crystal, system, method, remark, ground-state IAO charge of Si [e]
HfO2/SiO2 on strained Si0.5Ge0.5(001) lattice-matched in plane to Si, "Si atom (bonded to 1 F at 1.61 Å, 2 Si at 2.37 to 2.44 Å and 1 Ge at 2.41 Å; bonded to the added F; 0.5 Å into the Si0.5Ge0.5 from the Si0.5Ge0.5/SiO2 interface at the channel's upper face) at a Si dangling bond (backed by two Si and one Ge) with added F (charge 0; 0.2 Å into the amorphous SiO2 from the Si0.5Ge0.5/SiO2 interface at the channel's upper face) in a stack", HSE06, one small model of the interface; the alloy is an ordered stand-in, 0.64